Calculated properties

With r2SCAN+rVV10, we obtain for MoCl5 adsorbed on a full inhibitor layer of butanethiol (bound by BuSH + OH* → C4H9S* + H2O; 5.6 per nm²) on Cu2O(100) with 5.6 bridging OH/nm² (model of native copper oxide) (1.43 nm² cell) (remark: the adsorbed precursor is ionized, so this holds only at about one per cell) a shortest distance from the molecule's Cl to an inhibitor's H of 2.68 Å, a height of the precursor's Mo above the undisturbed layer's top heavy atom of 2.9 Å and a net Bader charge of the adsorbed molecule of -0.49 e.
Calculations on HfCl4 adsorbed on a full inhibitor layer of butylphosphonic acid (bound by BuPO3H2 + OH* → PC4H10O3* + H2O; 3.4 per nm²), less one molecule per cell, on a-MoO3 surface (4.1 OH nm⁻²) representing the native oxide of molybdenum (1.46 nm² cell) with r2SCAN+rVV10 (remark: one patch of a glass that a learned potential made; the reference layer relaxed to a lower form) yield a shortest distance from the molecule's Cl to an inhibitor's H of 2.02 Å, a shortest distance from the molecule's Hf to the surface's O of 2.31 Å, a shortest distance from the molecule's Hf to an inhibitor's O of 2.11 Å, a height of the precursor's Hf above the undisturbed layer's top heavy atom of -2.3 Å and a net Bader charge of the adsorbed molecule of -0.04 e.
With r2SCAN+rVV10, we obtain for MoCl5 adsorbed on a full inhibitor layer of aniline (bound by aniline + OH* → C6H6N* + H2O; 4.5 per nm²), less one molecule per cell, on a-Al2O3 with an OH site density of 7.2 sites/nm² (1.11 nm² cell) (remark: one patch of a glass that a learned potential made; the adsorbed precursor has a lower state, perhaps behind a barrier; the slab has a lower form) a shortest distance from the molecule's Cl to an inhibitor's H of 2.58 Å, a height of the precursor's Mo above the undisturbed layer's top heavy atom of 1.9 Å and a net Bader charge of the adsorbed molecule of -0.39 e.
Calculations on MoCl5 adsorbed on a full inhibitor layer of butanoic acid (bound by nPrCOOH + NH2* → C4H7O2* + NH3; 4.3 per nm²) on NH2/NH-terminated amorphous Si3N4 (4.3 NH2/nm², 4.3 NH/nm²) (1.16 nm² cell) with r2SCAN+rVV10 (remark: its electronic state is in doubt; one patch of a glass that a learned potential made; the slab has a lower form) yield a shortest distance from the molecule's Cl to an inhibitor's H of 2.80 Å, a height of the precursor's Mo above the undisturbed layer's top heavy atom of 0.8 Å and a net Bader charge of the adsorbed molecule of -0.21 e.
Calculations on MoCl5 adsorbed on a full inhibitor layer of pyridine (bound by pyridine → C5H4N* + ½ H2; 4.5 per nm²) on pristine TiN(100) (1.78 nm² cell) with r2SCAN+rVV10 (remark: its electronic state is in doubt; the adsorbed precursor is ionized, so this holds only at about one per cell) yield a shortest distance from the molecule's Cl to an inhibitor's H of 2.66 Å, a height of the precursor's Mo above the undisturbed layer's top heavy atom of 2.6 Å and a net Bader charge of the adsorbed molecule of -0.90 e.
Calculations on MoCl5 adsorbed on a full inhibitor layer of butyltrihydroxysilane (bound by Si(nBu)(OH)3 → SiC4H11O3* + ½ H2; 5.4 per nm²), less one molecule per cell, on bare W(110) surface (1.48 nm² cell) with r2SCAN+rVV10 (remark: the adsorbed precursor is ionized, so this holds only at about one per cell; the reference layer relaxed to a lower form) yield a shortest distance from the molecule's Cl to an inhibitor's H of 2.11 Å, a height of the precursor's Mo above the undisturbed layer's top heavy atom of -0.2 Å and a net Bader charge of the adsorbed molecule of -1.02 e.
With r2SCAN+rVV10, we obtain for MoCl5 adsorbed on a full inhibitor layer of (dimethylamino)trimethylsilane (bound by SiMe3(NMe2) + H* → SiC3H9* + C2H7N; 3.4 per nm²) on a-TiO2 with an OH site density of 4.1 sites/nm² (1.46 nm² cell) (remark: one patch of a glass that a learned potential made) a shortest distance from the molecule's Cl to an inhibitor's H of 2.85 Å, a height of the precursor's Mo above the undisturbed layer's top heavy atom of 1.0 Å and a net Bader charge of the adsorbed molecule of -0.01 e.
With r2SCAN+rVV10, we obtain for MoCl5 adsorbed on a full inhibitor layer of acetic acid (bound by AcOH → C2H3O2* + ½ H2; 7.2 per nm²) on bare Pt(111) surface (1.67 nm² cell) (remark: the adsorbed precursor is ionized, so this holds only at about one per cell) a shortest distance from the molecule's Cl to an inhibitor's H of 2.67 Å, a height of the precursor's Mo above the undisturbed layer's top heavy atom of 3.5 Å and a net Bader charge of the adsorbed molecule of -0.72 e.
With r2SCAN+rVV10, we obtain for HfCl4 adsorbed on a full inhibitor layer of butylphosphonic acid (bound by BuPO3H2 + OH* → PC4H10O3* + H2O; 3.4 per nm²) on a-SiO2 with an OH site density of 4.1 sites/nm² (1.45 nm² cell) (remark: one patch of a glass that a learned potential made; the slab has a lower form) a shortest distance from the molecule's Cl to an inhibitor's H of 2.11 Å, a shortest distance from the molecule's Hf to an inhibitor's O of 2.06 Å, a height of the precursor's Hf above the undisturbed layer's top heavy atom of -3.4 Å and a net Bader charge of the adsorbed molecule of -0.12 e.
With r2SCAN+rVV10, we obtain for trichloro(cyclopentadienyl)hafnium adsorbed on a full inhibitor layer of acetylacetone (enol) (bound by Hacac → C5H7O2* + ½ H2; 2.5 per nm²) on bare Ru(0001) (1.57 nm² cell) a shortest distance from the molecule's Cl to an inhibitor's H of 2.77 Å, a height of the precursor's Hf above the undisturbed layer's top heavy atom of 0.3 Å and a net Bader charge of the adsorbed molecule of 0.00 e.
Calculations on MoCl5 adsorbed on a full inhibitor layer of methanesulfonic acid (bound by MeSO3H → CH3SO3* + ½ H2; 5.9 per nm²), less one molecule per cell, on bare Mo(110) surface (1.54 nm² cell) with r2SCAN+rVV10 (remark: the adsorbed precursor is ionized, so this holds only at about one per cell; the reference layer relaxed to a lower form) yield a shortest distance from the molecule's Cl to an inhibitor's H of 2.56 Å, a height of the precursor's Mo above the undisturbed layer's top heavy atom of 2.4 Å and a net Bader charge of the adsorbed molecule of -0.89 e.
Calculations on dichlorobis(cyclopentadienyl)hafnium adsorbed on a full inhibitor layer of acetic acid (bound by AcOH + OH* → C2H3O2* + H2O; 6.7 per nm²) on a-HfO2 with an OH site density of 6.7 sites/nm² (1.19 nm² cell) with r2SCAN+rVV10 (remark: one patch of a glass that a learned potential made) yield a shortest distance from the molecule's Cl to an inhibitor's H of 2.66 Å, a height of the precursor's Hf above the undisturbed layer's top heavy atom of 1.8 Å and a net Bader charge of the adsorbed molecule of 0.01 e.
Calculations on dichlorobis(cyclopentadienyl)hafnium adsorbed on a full inhibitor layer of acetic acid (bound by AcOH → C2H3O2* + ½ H2; 6.7 per nm²) on bare Cu(111) surface (1.48 nm² cell) with r2SCAN+rVV10 yield a shortest distance from the molecule's Cl to an inhibitor's H of 2.91 Å, a height of the precursor's Hf above the undisturbed layer's top heavy atom of 4.0 Å and a net Bader charge of the adsorbed molecule of 0.01 e.
Calculations on MoCl5 adsorbed on a full inhibitor layer of aniline (bound by aniline + OH* → C6H6N* + H2O; 3.6 per nm²) on wurtzite CoO(0001) with 5.7 bridging OH per nm² (a model of native cobalt oxide) (1.40 nm² cell) with r2SCAN+rVV10 (remark: it binds more strongly between the inhibitors; the adsorbed precursor is ionized, so this holds only at about one per cell) yield a shortest distance from the molecule's Cl to an inhibitor's H of 2.45 Å, a shortest distance from the molecule's Cl to the surface's H of 2.33 Å, a height of the precursor's Mo above the undisturbed layer's top heavy atom of -0.3 Å and a net Bader charge of the adsorbed molecule of -0.88 e.